Simulation summary

beryllium silver tin telluride (BeAg2SnTe4) in I-4 | SCAN (remark: doubtful: it includes the strain energy of another functional's geometry) | E$_{form}$ -0.2 eV per atom
monoclinic SrS$_6$ in C2/c | HSE06 | E$_{form}$ -0.5 eV per atom
rhombohedral Ta$_2$Nb$_5$Co$_6$ in R-3m | MACE-MPA-0 (machine-learned potential) | E$_{form}$ -0.2 eV per atom
orthorhombic Sc$_2$Mn$_2$Fe$_3$CoC$_2$ in Fmmm | PET-OMat-S (machine-learned potential) | E$_{form}$ -0.2 eV per atom
Cu3SbTe4 in I-42m | PET-OMAD-S (machine-learned potential) | E$_{form}$ 0.0 eV per atom
orthorhombic MgHg$_2$Te$_3$ in Cmc2$_1$ | r²SCAN | E$_{form}$ -0.5 eV per atom
orthorhombic Ta$_2$WGe$_6$ in C222 | r²SCAN | E$_{form}$ -0.1 eV per atom
trigonal sodium hexafluorotitanate (Na$_2$TiF$_6$) in P-31m | SevenNet-0 (machine-learned potential) | E$_{form}$ -3.2 eV per atom
tetragonal RbMnP in P4/nmm | MACE-MPA-0 (machine-learned potential) | E$_{form}$ -0.4 eV per atom
cubic Hf$_3$Si in Pm-3m | PET-OMAD-S (machine-learned potential) | E$_{form}$ -0.4 eV per atom
monoclinic ZnCdHg$_3$S$_2$Te$_3$ in Pm | PBEsol | E$_{form}$ -0.3 eV per atom
monoclinic ZnN$_6$ in C2 | HSE06 (remark: doubtful) | E$_{form}$ 0.5 eV per atom; vs measured: ZnN6 (phase not stated): formation enthalpy 52 kcal/mol, or 0.322 eV/atom (298.15 K)
hexagonal TiZnGa in P-6m2 | PBEsol | E$_{form}$ -0.4 eV per atom
Mn3CrAl4B4 in Cm | HSE06 | E$_{form}$ 0.1 eV per atom
ScPdGa in P-6m2 | r²SCAN+SOC (remark: doubtful: it includes the strain energy of another functional's geometry) | E$_{form}$ -0.9 eV per atom
tetragonal NbW$_4$Mo$_5$ in P4/mmm | PET-MAD-S 1.6 (machine-learned potential) | E$_{form}$ 0.0 eV per atom
monoclinic HfTa$_2$Te$_6$ in C2/m | SOGGA (remark: doubtful: it includes the strain energy of another functional's geometry) | E$_{form}$ -0.5 eV per atom
WReSeS$_3$, ultrathin sheet | r²SCAN | E$_{form}$ -0.6 eV per atom
monoclinic BeCuSeTe in Cc | PBEsol | E$_{form}$ -0.3 eV per atom
MgHf2Ir3 in P4/mmm | PBEsol | E$_{form}$ -0.8 eV per atom
rhombohedral MgZn$_4$S$_3$Te$_2$ in R3m | PBEsol | E$_{form}$ -0.6 eV per atom
hexagonal Pt$_2$Te in P6$_3$/mmc | PET-OMat-S (machine-learned potential) | E$_{form}$ -0.2 eV per atom
orthorhombic InGaSe$_2$ in Imm2 | rev-vdW-DF2 | E$_{form}$ -0.5 eV per atom
Sr2TaNbN2O4 in I4 | MS-B86bl | E$_{form}$ -2.2 eV per atom
orthorhombic Sr$_2$CaAu in Pnma | optB86b-vdW (remark: doubtful: it includes the strain energy of another functional's geometry) | E$_{form}$ -0.5 eV per atom
orthorhombic Zr$_2$TiNi$_4$Si$_4$ in Imm2 | PBEsol | E$_{form}$ -0.9 eV per atom
In3Ga5C6 in Pm | PET-MAD-S 1.6 (machine-learned potential) | E$_{form}$ 0.7 eV per atom
Ba3NF3 in P21/m | r²SCAN+D3(BJ)-ATM+SOC (remark: doubtful: it includes the strain energy of another functional's geometry) | E$_{form}$ -2.9 eV per atom
monoclinic Pt$_4$SSe$_4$Te$_3$ in Pm, ultrathin sheet, 1L nanosheet | LDA (remark: doubtful: it includes the strain energy of another functional's geometry) | E$_{form}$ -0.2 eV per atom
monoclinic Tl$_3$AsSe$_2$S in Cm | PET-OMAD-S (machine-learned potential) | E$_{form}$ -0.3 eV per atom
monoclinic Sb$_2$AsSe$_2$ in C2/m | vdW-DF2 (remark: doubtful: it includes the strain energy of another functional's geometry) | E$_{form}$ -0.1 eV per atom
monoclinic Cs$_2$Al$_2$P$_2$S in C2/m | r²SCAN | E$_{form}$ -1.0 eV per atom